a cubic LaPd3 (100)/cubic ZrN (100) junction was studied in r²SCAN+rVV10, where its separation work equals 2.70 J/m2, its shortest film–substrate distance equals 2.27 Å and its junction contact potential equals 2.73 eV.